DFT results

Q: What does LDA give for Sn2GeSi2 (space group Imm2) (+2.4% uniaxial strain along [100], other dimensions held)?
A: The density of states within about 0.2 eV of the Fermi level is 0.048 states/eV per atom, the energy relative to the unstrained cell is 5.507 meV/atom and the uniaxial stress, positive in tension is 2.848 GPa.

Q: What does TPSS give for rhombohedral Hf4TiCN4 (space group R3m)?
A: The density of states within about 0.2 eV of the Fermi level is 0.326 states/eV per atom.

Q: What does optB86b-vdW give for rock-salt vanadium carbide?
A: The density of states within about 0.2 eV of the Fermi level is 0.566 states/eV per atom and the mean Fermi velocity is 4.643 10⁵ m/s.

Q: What does r²SCAN+D3(BJ) give for hexagonal YNbSe2Te2 (space group P-6m2) (remark: doubtful)?
A: The density of states within about 0.2 eV of the Fermi level is 0.902 states/eV per atom.